Simulation summary

| Compound | Case | Method | Remark | Isotropic ³¹P hyperfine coupling a [MHz] | Axial ³¹P hyperfine coupling b (A∥ = a + 2b) [MHz] |
|---|---|---|---|---|---|
| Ga1 P1 | pair made of a missing Ga atom and a N-on-P substitution, charge -1, spin 1, about C3v symmetry, nucleus: P with 4 Ga at 2.36 to 2.39 Å, 3.93 Å from the atom with the most spin, mean of 6 alike | r²SCAN on HSE06 geometries | the isotropic part lacks core polarization | 19.2 | 8.14 |